{"compound": "AlI–F bond-breaking step AlFI* → AlI* + F* on Al-terminated D023-ZrAl3(110)", "method": "harmonic transition-state theory on optB88-vdW//rev-vdW-DF2", "remark": "the same calculation in rev-vdW-DF2 missed its lab check on barriers", "lg(k_fwd/s⁻¹) at 200 °C": 7.7, "lg(k_fwd/s⁻¹) at 300 °C": 8.7, "lg(k_fwd/s⁻¹) at 400 °C": 9.3, "log10 of the reverse rate coefficient in s⁻¹ per surface site at 300 °C, for unit coverages of the reacting species": 10.8}
{"compound": "elementary step Hf(NH3)I* → HfI* + NH3* on HfN(100) with mixed Hf/N termination", "method": "harmonic transition-state theory on rev-vdW-DF2", "remark": "this method missed its lab check on barriers; the saddle is mainly another motion than the bond's breaking", "lg(k_fwd/s⁻¹) at 200 °C": 5.1, "lg(k_fwd/s⁻¹) at 300 °C": 6.3, "lg(k_fwd/s⁻¹) at 400 °C": 7.1, "log10 of the reverse rate coefficient in s⁻¹ per surface site at 300 °C, for unit coverages of the reacting species": 7.5}
{"compound": "reaction Co(CH3CH(CH2)CH3)(tmeda)Cl* → Co(CH3C(CH2)CH3)(tmeda)Cl* + H* on Al/Co-terminated CoAl(110)", "system": "tmeda: tetramethylethylenediamine", "method": "harmonic transition-state theory on r2SCAN+rVV10//rev-vdW-DF2", "remark": "the same calculation in rev-vdW-DF2 missed its lab check on barriers; a bond is so stretched that an adsorbate may be little more than its pieces; the energy of spin polarization is rev-vdW-DF2's; may be too high, as its change with spin is borrowed; the barrier may be far too high, as the path may not begin at the reactant's lowest pose; the slab's lower magnetic state isn't used", "lg(k_fwd/s⁻¹) at 200 °C": 5.6, "lg(k_fwd/s⁻¹) at 300 °C": 6.9, "lg(k_fwd/s⁻¹) at 400 °C": 7.8, "log10 of the reverse rate coefficient in s⁻¹ per surface site at 300 °C, for unit coverages of the reacting species": 3.2}
{"compound": "CHCHO* + O* -> CHCO* + OH* on Rh (100)", "method": "harmonic transition-state theory on r2SCAN+rVV10//rev-vdW-DF2", "remark": "the same calculation in rev-vdW-DF2 missed its lab check on barriers", "log₁₀(k_1/s⁻¹), forward step, per site with θ = 1 for each adsorbed reactant, T = 200 °C": -4.1, "log₁₀(k_1/s⁻¹), forward step, per site with θ = 1 for each adsorbed reactant, T = 300 °C": -1.1, "log₁₀(k_1/s⁻¹), forward step, per site with θ = 1 for each adsorbed reactant, T = 400 °C": 1.0, "log10 of the reverse rate coefficient in s⁻¹ per surface site at 300 °C, for unit coverages of the reacting species": -2.7}
{"compound": "cyclo[CH(SiI)CHCHCHCH]* → (Cp)* + SiI* on the Mo/Si-terminated tetragonal MoSi2(110) surface", "method": "harmonic transition-state theory on r2SCAN+rVV10//rev-vdW-DF2", "remark": "the same calculation in rev-vdW-DF2 missed its lab check on barriers; the saddle has no imaginary mode on a rigid slab; the barrier may be too low, as DFT didn't follow the whole path; a much lower path may exist", "lg(k_fwd/s⁻¹) at 200 °C": 0.4, "lg(k_fwd/s⁻¹) at 300 °C": 2.9, "lg(k_fwd/s⁻¹) at 400 °C": 4.6, "log10 of the reverse rate coefficient in s⁻¹ per surface site at 300 °C, for unit coverages of the reacting species": 5.1}
{"compound": "the reaction cyclo[CH(SiCl)CHCHCHCH]* → (Cp)* + SiCl* on Sc/Si-terminated ScSi(010) (axes c < a < b)", "method": "harmonic transition-state theory on optB88-vdW//rev-vdW-DF2", "remark": "the same calculation in rev-vdW-DF2 missed its lab check on barriers; the path may rise further; only an estimate, as no saddle converged", "lg(k_fwd/s⁻¹) at 200 °C": 10.7, "lg(k_fwd/s⁻¹) at 300 °C": 10.9, "lg(k_fwd/s⁻¹) at 400 °C": 10.9}
{"compound": "reaction of adsorbed Co(tmeda)Cl2 with adsorbed Al to give adsorbed Co(tmeda)Cl and adsorbed AlCl on Co(0001)", "system": "tmeda: tetramethylethylenediamine", "method": "harmonic transition-state theory on rev-vdW-DF2", "remark": "this method missed its lab check on barriers; a bond is so stretched that an adsorbate may be little more than its pieces; only an estimate, as no saddle converged", "log₁₀(k_1/s⁻¹), forward step, per site with θ = 1 for each adsorbed reactant, T = 200 °C": 12.8, "log₁₀(k_1/s⁻¹), forward step, per site with θ = 1 for each adsorbed reactant, T = 300 °C": 12.9, "log₁₀(k_1/s⁻¹), forward step, per site with θ = 1 for each adsorbed reactant, T = 400 °C": 12.9}
{"compound": "reaction Ni(tmeda)Cl2* → Ni(CH3N(CH3)CH2CHN(CH3)CH3)Cl2* + H* on Al/Ni-terminated NiAl(110) precovered with 5.5 C2H5 per nm²", "system": "1.64 nm² cell, tmeda: tetramethylethylenediamine", "method": "harmonic transition-state theory on r2SCAN+rVV10//rev-vdW-DF2", "remark": "the same calculation in rev-vdW-DF2 missed its lab check on clean surfaces' barriers; the layer has a lower arrangement that the search missed; the layer rearranges into a higher form than its reference, and a lower one may exist; the search may have missed a lower arrangement of the layer; the barrier may be too low, as DFT didn't follow the whole path; only an estimate, as no saddle converged; may be too fast, as any rise to the separated fragments isn't counted; may be bound too weakly, as this method favours another spin", "lg(k_fwd/s⁻¹) at 200 °C": -11.7, "lg(k_fwd/s⁻¹) at 300 °C": -7.0, "lg(k_fwd/s⁻¹) at 400 °C": -3.8, "decadic logarithm of the reactive sticking coefficient at 300 °C in the absence of blocking by the layer": -18.3}
{"compound": "reaction RuCp2* → Ru(Cp)* + (Cp)* on Al-terminated RuAl(100) precovered with 6.2 CH3 per nm²", "system": "slab area 1.61 × 10⁻¹⁴ cm² per cell", "method": "harmonic transition-state theory on rev-vdW-DF2", "remark": "this method missed its lab check on clean surfaces' barriers; the saddle has no imaginary mode on a rigid slab; a lower path may have been missed; DFT didn't follow the whole path; may be too fast, as any rise to the separated fragments isn't counted", "lg(k_fwd/s⁻¹) at 200 °C": -10.8, "lg(k_fwd/s⁻¹) at 300 °C": -6.8, "lg(k_fwd/s⁻¹) at 400 °C": -3.9, "decadic logarithm of the reactive sticking coefficient at 300 °C in the absence of blocking by the layer": -18.1}
{"compound": "reaction SiF2CH3* → SiFCH3* + F* on Si-terminated ZrSi2(021) (axes c < a < b)", "method": "harmonic transition-state theory on rev-vdW-DF2", "remark": "this method missed its lab check on barriers", "lg(k_fwd/s⁻¹) at 200 °C": 1.4, "lg(k_fwd/s⁻¹) at 300 °C": 3.3, "lg(k_fwd/s⁻¹) at 400 °C": 4.6, "log10 of the reverse rate coefficient in s⁻¹ per surface site at 300 °C, for unit coverages of the reacting species": 3.9}
{"compound": "elementary step CH2CCHCHCHCHCC* → CCHCHCHCHCC* + CH2* over Al/Cu-terminated CuAl2(101) (θ phase)", "method": "harmonic transition-state theory on r2SCAN+rVV10//rev-vdW-DF2", "remark": "the same calculation in rev-vdW-DF2 missed its lab check on barriers; a much lower path may exist", "lg(k_fwd/s⁻¹) at 200 °C": -2.4, "lg(k_fwd/s⁻¹) at 300 °C": 0.6, "lg(k_fwd/s⁻¹) at 400 °C": 2.7, "log10 of the reverse rate coefficient in s⁻¹ per surface site at 300 °C, for unit coverages of the reacting species": 5.4}
{"compound": "SiOCH(CH3)2* → CH3CH(CH3)O* + Si* on Ti5Si3(0001) (Si/Ti-terminated)", "method": "harmonic transition-state theory on rev-vdW-DF2", "remark": "this method missed its lab check on barriers; the program warned about an electronic state", "lg(k_fwd/s⁻¹) at 200 °C": 9.5, "lg(k_fwd/s⁻¹) at 300 °C": 10.1, "lg(k_fwd/s⁻¹) at 400 °C": 10.5, "log10 of the reverse rate coefficient in s⁻¹ per surface site at 300 °C, for unit coverages of the reacting species": -1.0}